{"compound": "HfTaGe", "space_group": "P4/nmm", "system": "(101) surface, 10.2 Å film", "method": "rev-vdW-DF2", "density of states within about 0.2 eV of the Fermi level [states/eV per atom]": 0.845}
{"compound": "Ti5Si2Bi", "space_group": "Fmmm", "system": "Al substituting for Si, 1 in 8", "method": "HSE12s", "density of states within about 0.4 eV of the Fermi level [states/eV per atom]": 0.768}
{"compound": "monoclinic BaAgBiS3", "space_group": "P2_1/m, #11", "system": "neutral silver-site vacancy (VAg), 24-atom cell, from the pure elements", "method": "SevenNet-l3i5 (machine-learned potential)", "formation energy [eV]": 0.2}
{"compound": "L12 Fe3Ga", "system": "mercury-for-gallium substitution (HgGa), 12.5% Hg", "method": "PBEsol+DMFT", "largest lasting moment of a d shell in the paramagnet [μB]": 1.848, "largest instantaneous moment of a d shell [μB]": 2.360}
{"compound": "Li2PbO3", "system": "thin (010)-oriented layer, about 14 Å thick, with Sn for the outermost Pb", "method": "HSE06", "ionization energy [eV]": 6.9}
{"compound": "Nb2Ru", "space_group": "I4/mmm", "method": "PBEsol", "elastic constant C13 [GPa]": 162.8, "elastic constant C33 [GPa]": 347.8, "elastic constant C44 [GPa]": 72.02, "Poisson's ratio (Hill average)": 0.380, "longitudinal speed of sound in a polycrystal [km/s]": 5.642, "transverse speed of sound in a polycrystal [km/s]": 2.482}
{"compound": "tetragonal Sc2Ti2BiSb", "space_group": "I4mm, #107", "system": "neutral scandium-on-bismuth antisite defect (ScBi), 30-atom cell, from the pure elements", "method": "WC", "remark": "doubtful: it includes the strain energy of another functional's geometry", "formation energy [eV]": 2.8}
{"compound": "rhombohedral Ba2Pd6GaAl", "space_group": "R-3, #148", "method": "PET-OMat-S (machine-learned potential)", "elastic constant C44 [GPa]": 11.73, "Poisson's ratio (Hill average)": 0.349, "longitudinal speed of sound in a polycrystal [km/s]": 3.247, "transverse speed of sound in a polycrystal [km/s]": 1.564, "elastic Debye temperature [K]": 186.4}
{"compound": "orthorhombic CsRbNa4P2", "space_group": "Pmm2, #25", "method": "M06-SX", "computed band gap [eV]": 0.6}
{"compound": "monoclinic Al3P2As", "space_group": "P2_1, #4", "system": "tin-for-phosphorus substitution (SnP) (site 2 of 2), 1 in 16", "method": "r2SCAN+D3(BJ)-ATM", "remark": "doubtful", "substitution energy [eV]": 3.2}
{"compound": "stannite Cu2ZnGeS4", "system": "nickel-for-zinc substitution (NiZn), 1 in 4", "method": "PBEsol", "remark": "doubtful: the moment doesn't fit the electron count, so bands are partly filled on this k-mesh", "net spin moment of the cell [μB]": 1.185, "largest spin moment on one atom [μB]": 0.628}
{"compound": "orthorhombic Sr3SeTe2(001)", "space_group": "Immm, #71", "system": "6.9 Å film", "method": "HSE06", "electron affinity [eV]": 2.6}
{"compound": "rhombohedral BaSb2B2O7", "space_group": "R32, #155", "system": "germanium-for-antimony substitution (GeSb), 1 in 8", "method": "r2SCAN+D3(BJ)", "substitution energy [eV]": 0.6}
{"compound": "stannite Cu2CdSnS4", "method": "HSE06", "computed gap between filled and empty levels [eV]": 1.155}
{"compound": "In2Al3As5", "space_group": "Cm", "method": "mBEEF", "remark": "doubtful: it includes the strain energy of another functional's geometry", "formation energy [eV/atom]": -0.5}
{"compound": "VN", "space_group": "I41md", "method": "r2SCAN", "lattice constant a [Å]": 2.672, "lattice constant c [Å]": 9.496, "density [g/cm³]": 6.362, "mean distance to the nearest neighbour [Å]": 2.045, "shortest distance between two atoms [Å]": 2.045, "observed": "VN (rock-salt (B1), Fm-3m): density = 6.13 g/cm³ (theoretical density from lattice constant)"}
{"compound": "hexagonal Nb4InC2Se", "space_group": "P-6m2, #187", "method": "r2SCAN", "computed band gap [eV]": 0.0}
{"compound": "monoclinic HfTa2MoC4(010)", "space_group": "C2/m, #12", "system": "4.7 Å film", "method": "WC", "density of states within about 0.2 eV of the Fermi level [states/eV per atom]": 0.610}
{"compound": "tetragonal La3Cu2BiO8", "space_group": "P4mm, #99", "system": "lithium-for-copper substitution (LiCu) (site 1 of 2), 1 in 4", "method": "r2SCAN", "lattice constant a [Å]": 3.987, "lattice constant c [Å]": 12.53, "mean distance from the doped site to its 4 nearest neighbours [Å]": 2.128, "change in volume per atom [%]": 0.026}
{"compound": "8H-SiC", "space_group": "P6_3mc, #186", "system": "niobium-for-silicon substitution (NbSi) (site 2 of 4), 4.17% Nb", "method": "r2SCAN", "lattice constant a [Å]": 3.093, "lattice constant c [Å]": 20.27, "mean distance from the doped site to its 4 nearest neighbours [Å]": 2.049, "change in volume per atom [%]": 1.634}
{"compound": "trigonal AlGeO3(10-10)", "space_group": "P-31m, #162", "system": "12.6 Å film", "method": "WC", "remark": "doubtful: it includes the strain energy of another functional's geometry", "surface energy [J/m2]": 1.4}
{"compound": "trigonal Hf6CoP2", "space_group": "P31m, #157", "system": "zirconium-for-hafnium substitution (ZrHf) (11-fold site), 1 in 36", "method": "PBEsol", "density of states within about 0.4 eV of the Fermi level [states/eV per atom]": 0.713}
{"compound": "orthorhombic Sr2Pt3AgSb4", "space_group": "C222, #21", "system": "barium-for-strontium substitution (BaSr), 1 in 6", "method": "PBEsol", "density of states within about 0.4 eV of the Fermi level [states/eV per atom]": 0.375}
{"compound": "orthorhombic CaRh2B2", "space_group": "Fddd, #70", "method": "HSE06", "computed band gap [eV]": 0.0}